DFT results

compound & symmetry & system & method & remark & result \\
\hline
SnInCu$_{2}$Pd$_{2}$ (100) surface & #107 & t$_{film}$ = 7.5 Å & BEEF-vdW & doubtful: it includes the strain energy of another functional's geometry & surface energy 0.9 J/m² \\
Mg$_{2}$C$_{3}$ (magnesium sesquicarbide) & #12 & (100) surface, t$_{film}$ = 9.3 Å & r²SCAN+D3(BJ) & - & electron affinity 3.0 eV \\
ZrOTe & #129 & atomically thin sheet, layer count 2 & r²SCAN+rVV10 & - & electron affinity 4.6 eV \\
ZnIrSr$_{2}$ & #160 & neutral iridium monovacancy, calculated in a cell of 28 atoms & SG4 & - & density of states within about 0.4 eV of the Fermi level 0.608 states/eV per atom \\
Fe5B2Si & I4/mcm & - & PBEsol+DMFT & - & largest lasting moment of a d shell in the paramagnet 1.142 μB; largest instantaneous moment of a d shell 2.029 μB \\
Sn$_{4}$Pb$_{2}$S$_{3}$Se$_{3}$ (10-10) surface & #164 & t$_{film}$ = 3.6 Å & DFT-PBEsol & - & electron affinity 4.0 eV \\
Ga$_{6}$In$_{3}$AlP$_{10}$ & #1 & - & DFT-HSE06 & - & calculated band gap 2.2 eV \\
ZnCd$_{3}$MgTe$_{5}$ (11-20) surface & #160 & t$_{film}$ = 4.5 Å & DFT-r2SCAN & - & surface energy 0.2 J/m² \\
GaAlS3 & Pnma & (010) surface, 5.3 Å film & vdW-DF2 & - & ionization energy 6.7 eV \\
Pt$_{3}$IrBa$_{2}$Ge$_{4}$ & #115 & neutral native platinum interstitial, 30 atoms per supercell, pure elements as reference & DFT-PBEsol & - & formation energy 1.4 eV \\
TaHf$_{4}$SSe$_{9}$ & #1 & - & TM & - & density of states within about 0.4 eV of the Fermi level 0.265 states/eV per atom \\
TaLaBa$_{2}$O$_{6}$ & #148 & magnesium atom occupying a barium lattice site, 1 of 6 replaced & DFT-HSE06 & - & calculated widest gap near the Fermi level 5.099 eV; calculated gap between filled and empty levels 5.099 eV \\
AlAuS$_{2}$ & #13 & - & HISS & - & calculated smallest direct gap 2.527 eV \\
Bi$_{2}$Sc$_{2}$Sr$_{2}$S (100) surface & #139 & t$_{film}$ = 12.2 Å & DFT-HSE06 & - & work function 2.9 eV \\
Ag$_{6}$Au$_{2}$Sb (010) surface & #71 & t$_{film}$ = 4.3 Å & DFT-r2SCAN & - & density of states within about 0.2 eV of the Fermi level 0.339 states/eV per atom \\
ZnInScSe$_{3}$ (110) surface & #63 & t$_{film}$ = 11.2 Å & DFT-r2SCAN & - & calculated band gap 1.8 eV \\